Computed values

formula; symmetry; case; theory; remark; result
Ni2GeO4; Fd-3m; (100) surface; HSE06, as a correction to r²SCAN+U+rVV10; about 0.9 eV less on a face of like energy; "ionisation energy by HSE06 8.23 eV; electron affinity by HSE06 at the most stable face 4.29 eV"
Ho2O2Se; P-3m1; (01-11) slab; HSE06, as a correction to r²SCAN+rVV10; 4f levels left out; "ionisation energy by HSE06 5.41 eV; electron affinity by HSE06 2.23 eV"
LiBeN; P21/c; (100) slab, against: water; HSE06, as a correction to r²SCAN+rVV10; -; "ionisation energy by HSE06 4.06 eV; electron affinity by HSE06 0.18 eV"
CdGa4As4S; R3m; (11-20) surface; HSE06, as a correction to r²SCAN+rVV10; -; "ionisation energy by HSE06 5.32 eV; electron affinity by HSE06 at the most stable face 3.84 eV"